Computed values

Within HSE, P42/nmc-phase Hf0.5Zr0.5O2 whose cation sites are 6.25% Ca and whose O sites are 3.12% vacant, the vacancies compensating the dopant (σ = 0, single SQS configuration, Hf15Zr15Ca2O62) (remark: the same calculation in r2SCAN+rVV10 missed its lab check; the tetragonal cell is distorted, and is tetragonal only on average) is found to have an average low-frequency dielectric constant at constant strain of 34.1, a smallest eigenvalue of the static εr tensor at zero strain change of 25.2, an intermediate principal value of the clamped static dielectric tensor of 31.5 and a largest principal low-frequency dielectric constant, clamped (fixed strain) of 45.5. the perovskite compound CaZrO3 (monodomain (001) epilayer at 0 K, 0% equibiaxial strain, Pnma, pseudocubic a ≤ b, fixed-strain boundary conditions) was studied in r2SCAN+rVV10 with PBEsol's Born charges and ε∞ (remark: not checked against measurements), where its orientationally averaged static dielectric constant equals 36.2, its zero-frequency dielectric constant for E ⊥ film plane equals 29.2, its static dielectric tensor component εaa equals 28.9, its static permittivity in the b direction equals 50.5 and its static permittivity εc equals 29.2. O-deficient, Sm-doped monoclinic Hf0.5Zr0.5O2 (P21/c), 12.5% of cation sites holding Sm and 3.12% of O sites empty for charge neutrality (σ = 0, single SQS configuration, Hf14Zr14Sm4O62) was studied in r2SCAN+rVV10, where its average low-frequency dielectric constant at constant strain equals 18.6, its smallest eigenvalue of the static εr tensor at zero strain change equals 15.9, its intermediate principal value of the clamped static dielectric tensor equals 19.2 and its largest principal low-frequency dielectric constant, clamped (fixed strain) equals 20.7. Within r²SCAN, polar orthorhombic (Pca21) ZrO2 with Al on 6.25% of the cation sites, Sc on 6.25% of the cation sites and compensating vacancies on 3.12% of the O sites (stress-free, one quasi-random Zr28Al2Sc2O62 cell) (remark: the polar phase is strongly distorted; a more distorted form of the stress-free polar phase is lower; linear only in small fields) is found to have an average low-frequency dielectric constant at constant strain of 32.1, a static relative permittivity εr along the long axis a at constant strain of 20.8, an ε22(0), electronic plus ionic, at fixed strain of 28.8 and a static k value along the polar c axis at fixed strain of 46.7.